NH6AsO4 (space group I-42d); r²SCAN shifted to the HSE06 gap; refractive index at 589 nm (across c): 1.60; refractive index at 589 nm (along c): 1.58 [measured: refractive index = 1.5704 (at 750 nm, in the basal plane), refractive index = 1.5232 (at 589 nm, along c)]
ZnGa2Po4 (space group P-42m); r²SCAN+rVV10 shifted to the HSE06 gap; refractive index at 589 nm (across c): 3.88; refractive index at 589 nm (along c): 4.33
monoclinic In5Cl4F3 (space group C2/m); r²SCAN+rVV10 shifted to the HSE06 gap; refractive index at 589 nm (along b): 2.22; refractive index at 589 nm (at 52° from c): 2.25; refractive index at 589 nm (at 11° from a): 2.36
rhombohedral GdB6O9(OH)3 (space group R3c); r²SCAN shifted to the HSE06 gap; refractive index at 589 nm (across c): 1.56; refractive index at 589 nm (along c): 1.58
tetragonal RaPtCm2O5 (space group P4/mbm); r²SCAN shifted to the HSE06 gap; refractive index at 589 nm (across c): 2.35; refractive index at 589 nm (along c): 2.40
tetragonal FrAgO (space group I4/mmm); r²SCAN+rVV10 shifted to the HSE06 gap; refractive index at 589 nm (across c): 2.15; refractive index at 589 nm (along c): 1.98
monoclinic CeMoBO6 (space group P2_1/c); r²SCAN+U shifted to the HSE06 gap; refractive index at 589 nm (along b): 2.02; refractive index at 589 nm (perpendicular to the ab plane): 2.03; refractive index at 589 nm (along a): 2.04
BaMoO4 (space group I41/amd); r²SCAN shifted to the HSE06 gap; refractive index at 589 nm (across c): 1.84; refractive index at 589 nm (along c): 1.94
C9H11IO3 (space group P-1); r²SCAN+rVV10 shifted to the HSE06 gap; refractive index at 589 nm (at 45° from a): 1.67; refractive index at 589 nm (at 50° from a): 1.71; refractive index at 589 nm (at 43° from c): 1.82
triclinic ScAlV2O6 (space group P1); r²SCAN+U shifted to the HSE06 gap; refractive index at 589 nm (at 57° from b): 2.17; refractive index at 589 nm (at 5° from a): 2.24; refractive index at 589 nm (at 46° from c): 2.30
trigonal CsSrScBr6 (space group P-31c); r²SCAN+rVV10 shifted to the HSE06 gap; refractive index at 589 nm (across c): 1.74; refractive index at 589 nm (along c): 1.73
C3H8NNaO6S (space group P21/c); r²SCAN+rVV10 shifted to the HSE06 gap; refractive index at 589 nm (along b): 1.56; refractive index at 589 nm (at 35° from a): 1.59; refractive index at 589 nm (at 54° from c): 1.60
C15H16BrNO5 (space group P-1); r²SCAN+rVV10 shifted to the HSE06 gap; refractive index at 589 nm (at 21° from a): 1.59; refractive index at 589 nm (at 35° from b): 1.77; refractive index at 589 nm (at 14° from c): 1.86
triclinic RaCoF6 (space group P-1); r²SCAN+U shifted to the HSE06 gap; refractive index at 589 nm (at 44° from c): 1.74; refractive index at 589 nm (at 34° from b): 1.75; refractive index at 589 nm (at 48° from a): 1.76
RbCaBiBr6 (space group P312); r²SCAN+rVV10 shifted to the HSE06 gap; refractive index at 589 nm (across c): 1.97; refractive index at 589 nm (along c): 1.95
rhombohedral Sc3SnS6 (space group R-3); r²SCAN shifted to the HSE06 gap; refractive index at 589 nm (across c): 3.34; refractive index at 589 nm (along c): 2.74